Computed values

| compound | space group | system | method | remark | result |
|---|---|---|---|---|---|
| loss of one H atom from adsorbed AlH3Cl to the surface, forming AlH2Cl* and H*, on Al-terminated Ni2Al3(10-11) | - | - | optB88-vdW//rev-vdW-DF2 | this method puts whole depositions too far uphill | ΔrE for separately adsorbed species -0.17 eV |
| Rh(acac)(cod) adsorbed on Rh(211) precovered with 1.1 acac per nm² | - | 1.78 nm² cell, acac: acetylacetonate, cod: 1,5-cyclooctadiene | rev-vdW-DF2 | - | Bader charge on the adsorbate (net) -0.41 e; change in surface work function after adsorption -0.66 eV; highest adsorbate normal-mode frequency (harmonic approximation) 3088 cm-1 |
| bare β-Ga2O3(010) | - | reaction GaCl3(DME)* + 3 H* (on O) → Ga vacancy holding 3 H + GaCl3(DME)(g) (DME = 1,2-dimethoxyethane) at a top Ga atom (originally bonded to 3 O), 1.37 nm² cell | r²SCAN+rVV10 | not checked against measurements; a state may be metastable; the surface is metastable, as it has a lower form | energy required for desorption of the etch product 3.80 eV |
| bixbyite In2O3 | Ia-3 | Mo on In's site next to a vacancy of In, charge +1, spin 1/2, on the In site with 6 O at a mean 2.18 Å and the In site with 6 O at a mean 2.19 Å, about C1 symmetry, nucleus: In with 6 O at 2.11 to 2.27 Å, 2.22 Å from the atom with the most spin | PBEsol on HSE06 geometries | this charge is never the stable one; the isotropic part lacks core polarization | isotropic part of the ¹¹⁵In hyperfine interaction -93.6 MHz; axial hyperfine parameter b for indium-115 (with A∥ = a + 2b) -2.37 MHz |
| a-InGaZnO (In:Ga:Zn = 1:3:6) | - | Zn atom (bonded to 4 O; 3.51 Å from the defect) at interstitial H (charge +1; as a hydroxyl; nearest metals Ga at 2.4 Å, Ga at 2.5 Å, Zn at 2.8 Å, In at 3.4 Å and Zn at 3.5 Å) | r2SCAN | such values missed their lab check; a learned potential made the glass | ⁶⁷Zn NMR quadrupolar coupling parameter C_Q 12.8 MHz; η (EFG) 0.88 |
| substitutional Ru on the Co site at the Σ3 (112)[1-10] symmetric tilt grain boundary in CoSi2 (fluorite structure) | - | 1.04 nm² per solute atom | RPBE | not checked against measurements; the fracture surfaces are metastable | Rice-Wang change in cleavage work per impurity atom (negative when embrittling), impurity at its minimum-energy site on either cleaved surface 0.01 eV |
| Co substituting for Ti at the coincidence interface of C54 TiSi2(001) with Ti-terminated TiN(111) | - | one solute atom per 1.38 nm², matched at 7:19 surface cells, rotated by 4.2°, TiN strained by -3.1% and -3.6%, with a the shortest axis and c the longest | RPBE | the same calculation in r2SCAN missed its lab check; an idealized interface, with no sites tried inside the TiN; the host has moments that may be an artifact; the interface was relaxed in a higher electronic state; the fracture surfaces are metastable; the conductor would break within itself first | Δ(2γ_int) per solute atom in the Rice-Wang model, solute on the TiN fracture surface (negative = embrittling) 1.58 eV |
| MgF2(110) | - | ligand transfer F* + SnCl4 → Cl* + SnFCl3, which hands Cl to a top Mg atom (originally bonded to 5 F), 1.58 nm² cell | transition-state theory on rev-vdW-DF2//r²SCAN+rVV10 | r2SCAN+rVV10 missed its lab check on barriers; a higher saddle may lie on the way; a lower path may exist; the products lie above the transition state; the saddle may be that of another motion | common logarithm of the reaction frequency per free site in s⁻¹ at 150 °C, gas supplied at 1 Torr 2.3; common logarithm of the reaction frequency per free site in s⁻¹ at 250 °C, gas supplied at 1 Torr 1.8; common logarithm of the reaction frequency per free site in s⁻¹ at 350 °C, gas supplied at 1 Torr 1.5; log10 of the rate coefficient in s⁻¹ for crossing the activation barrier from the adsorbed state, 150 °C 4.2; log10 of the rate coefficient in s⁻¹ for crossing the activation barrier from the adsorbed state, 250 °C 5.7; log10 of the rate coefficient in s⁻¹ for crossing the activation barrier from the adsorbed state, 350 °C 6.7 |
| amorphous In-Ga-Zn oxide (In:Ga:Zn = 5:1:6) | - | In atom (bonded to 5 O at 2.05 to 2.40 Å), defect-free, quenched sample 7 | r²SCAN with semicore states | such values missed their lab check, which had only other elements; a learned potential made the glass | ¹¹⁵In NQCC (C_Q) -179 MHz |
| hexagonal germanium oxide | - | Al_Ge-F_O, charge -1, spin 1/2, about C1 symmetry, nucleus: O with 2 Ge at 1.73 to 1.76 Å, 3.29 Å from the atom with the most spin | r²SCAN on HSE06 geometries | this charge is never the stable one | ¹⁷O quadrupole coupling constant -7.31 MHz; ∫(ρ↑ − ρ↓) dV over the atom's Voronoi cell 0.013 electrons |
| diamond cubic elemental silicon | - | Al_Si-N_Si, spin-polarized, total moment 0 μB at charge state 0 and 1 μB at charge state -1 | r2SCAN | such barriers missed their lab check, and real ones can be far lower | Eb,n (classical, CC diagram, q = 0 before capture) 0.15 eV |
| Ta4N5 | I4/m | B trapped at a vacancy of Ta, B coordinated by 3 N, vacancy formation energy included, B from B2H6 releasing H2, removed Ta referenced to elemental Ta | PBEsol on rescaled r²SCAN geometries | not checked against measurements | heat of solution without zero-point correction 3.37 eV; impurity solution energy after r2SCAN zero-point correction 3.08 eV |
| (0001) surface of β-Si3N4 covered with NH2 (6.0 nm⁻²) and NH (6.0 nm⁻²) | - | reaction Ta-N-H* + AlMe3 → Ta-N-AlMe2* + CH4 (next cycle's ligand exchange; following N-H* + TaCl5 → N-TaCl4* + HCl and then N-TaCl4* + NH3 → N-TaCl3(NH2)* + HCl and then N-TaCl3(NH2)* + NH3 → N-TaCl2(NH2)2* + HCl and then N-TaCl2(NH2)2* + NH3 → N-TaCl(NH2)3* + HCl and then N-TaCl(NH2)3* + NH3 → N-Ta(NH2)4* + HCl; the grafted Ta is bonded to one NH of the surface), calculated in a cell of 1.50 square nanometers | RPBE//r²SCAN+rVV10 | r2SCAN+rVV10 missed its lab check on barriers | energy barrier, largest rise from a minimum to a saddle point 1.32 eV; TS energy relative to isolated reactants 0.65 eV; Ea,rev (from adsorbed products) 2.28 eV |
| HfZrO4 | Pc | Al on Hf's site next to C on O's site, polar orthorhombic phase, Hf and Zr in alternate (001) planes, charge +3, at a 3-fold site of O, C1 symmetry | r2SCAN | - | ⟨d(C–O)⟩ over 2 O neighbors of the defect C 1.296 angstrom; ⟨d(Al–O)⟩ over 3 O neighbors of the defect Al 1.832 angstrom; total spin moment m_spin 0 Bohr magnetons |
| rhombohedral lanthanum aluminum oxide | R-3c | Pt_La defect | HSE06 | spin-orbit coupling matters here, and is left out; less sure for a partly filled d or f shell; r2SCAN misplaces the host's 4f levels; the host's gap may be too narrow | transition level ε(-1/-2) measured from the VBM 3.34 eV; transition level ε(-1/-2) measured down from the CBM 2.14 eV; transition level ε(-2/-3) measured from the VBM 4.25 eV; transition level ε(-2/-3) measured down from the CBM 1.23 eV |
| [WO2(C3H4O3)(OH)(H2O)]⁻(aq) | - | octahedral, singlet, ligand bound by 1 alcohol O and 1 carboxyl O; ligand, in any protonation state: L-lactate | B3LYP-D4/C-PCM with 12 explicit outer waters | - | mean d(W–O_alcohol) 1.986 angstrom; W–O(ligand carboxyl) bond distance (mean) 2.177 angstrom; mean W–O(oxido) bond length 1.753 angstrom; ⟨r(W–OOH)⟩ 1.916 angstrom; ⟨r(W–OH2)⟩ 2.298 angstrom; no. of H-bonds donated to outer H₂O 3 |